First-principles data

HgZnTe₂ (I-42d, No. 122), at 3 GPa by hybrid DFT (HSE06) -> calculated band gap 1.2 eV
AlGa₂NAs₂ (Imm2, No. 44), +2.25% uniaxial strain along [100], other dimensions held by M08-SO -> calculated band gap 2.6 eV
Co3Si (Fm-3m) by DFT-LDA -> calculated band gap 0.0 eV [experiment: Co3Si (phase not stated): band gap 0 eV (metallic, no gap)]
SnHfO₃ (R3m, No. 160) by DD-r2SCANH -> calculated band gap 4.4 eV